First-principles data

crystal; symmetry; system; functional; remark; result
Bi2Sb4S2Te7; P3m1; neutral Sb vacancy (site 3 of 4), 45-atom cell; HSE06+D3(BJ); -; theoretical width of the largest electronic gap close to E_F 0.453 eV
Ca5Ag4Zn; P4/mmm; -; r2SCAN meta-GGA; -; cell volume per atom 24.9 Å³/atom
(100)-oriented β-AgGaO2 surface; -; film 13.6 angstroms in thickness; DFT (PBEsol); -; E_vac − E_VBM 5.61 eV
Cs4RhO4; I4/m; -; DFT (PBEsol); "not the ground state; without LO-TO splitting"; highest phonon wavenumber at q = 0 (without LO–TO splitting) 620 cm^-1
(11-20)-oriented CuFeSb surface; R3m; film 8.1 angstroms in thickness; SevenNet-l3i5 (machine-learned potential); -; E_surf 0.72 J/m2
(001)-oriented MgIn8 surface; I4/mmm; film 9.8 angstroms in thickness; r2SCAN+SOC; doubtful; E_surf 0.32 J/m2
Hf4SSe7; Pm; V(Se)^{0} center (site 3 of 7), calculated in a cell of 24 atoms; r2SCAN+D3(BJ); doubtful: the moment doesn't fit the electron count, so bands are partly filled on this k-mesh; "net spin magnetization integrated over the cell 1.7 μ_B; largest single-site spin moment (m_max) 0.211 μ_B"
PH4Br; P4/nmm; isolated sheet, N = 2 layers; rVV10; -; E_vac − E_VBM 7.05 eV
MgHg3Te4; R3m; (11-20) surface, 4.6 Å film; r2SCAN meta-GGA; -; E_surf 0.17 J/m2
AgIn3As2Se2; P-4m2; Te(As) center, substitution level 1/8; HSE06 hybrid DFT; -; "theoretical width of the largest electronic gap close to E_F 0.303 eV; theoretical electronic gap between occupied and empty levels 0.000 eV"
CaPdCuGa2; I-4m2; -; DFT-LDA; -; wavenumber of the lowest-lying optical phonon at the Brillouin zone centre (negative if imaginary) 70.43 cm^-1
Y2ZrZn3; P-3m1; Zr(Y)^{0} center, calculated in a cell of 36 atoms; BEEF-vdW; -; density of electronic states g(E) within roughly 0.4 eV on either side of the Fermi level 0.933 states/eV per atom
(010)-oriented Li5NBr2 surface; Immm; film 12.0 angstroms in thickness; MACE-MPA-0 (machine-learned potential); -; E_surf 0.29 J/m2
2H-YCuO2; P63/mmc; vanadium on the Cu site, substitution level 1/8; r2SCAN+rVV10; -; ΔE_sub 0.27 eV
Pb3S2Te; C2/c; In substituting for Pb (site 1 of 2), 1 in 18; HSE06 hybrid DFT; -; "theoretical width of the largest electronic gap close to E_F 0.365 eV; theoretical electronic gap between occupied and empty levels 0.000 eV"
PdAu6; P4/mmm; V(Pd)^{0} center, Au-rich limit, 28-atom supercell; r2SCAN+D3(BJ)-ATM; -; defect formation energy 1.03 eV
FeCoAl; P3m1; Fe(Co)^{0} center (8-fold site), calculated in a cell of 36 atoms; DFT (PBEsol); -; "density of electronic states g(E) within roughly 0.4 eV on either side of the Fermi level 0.760 states/eV per atom; electron spin polarization in an energy window around E_F 4.84 %; net spin magnetization integrated over the cell 27.32 μ_B; largest single-site spin moment (m_max) 2.531 μ_B"
V2NbTa2C5; R3m; -; SCAN+rVV10; -; density of electronic states g(E) within roughly 0.4 eV on either side of the Fermi level 0.429 states/eV per atom
Ru2Co2NiSi10; C2/m; -; DFT (PBEsol); -; wavenumber of the lowest-lying optical phonon at the Brillouin zone centre (negative if imaginary) 104.0 cm^-1
(11-20)-oriented Cd2ZnS2Te surface; P3m1; film 6.2 angstroms in thickness; vdW-DF2; -; theoretical smallest direct gap 1.344 eV
Sr2ZrTiO6; I4/m; -; DFT (PBEsol); -; ΔH_f -3.34 eV atom⁻¹
(010)-oriented MgPb3S3Se surface; Cm; film 8.2 angstroms in thickness; HISS; doubtful: it includes the strain energy of another functional's geometry; E_surf 0.28 J/m2
Hf3Ta2S3Se7; P3m1; V(Se)^{0} center (site 7 of 7), calculated in a cell of 45 atoms; optB88-vdW; -; density of electronic states g(E) within roughly 0.4 eV on either side of the Fermi level 0.437 states/eV per atom
Ti2PdSi2; P4/mbm; neutral Si-on-Ti antisite, 30-atom cell, from the pure elements; HSE06 hybrid DFT; doubtful: it includes the strain energy of another functional's geometry; defect formation energy 3.44 eV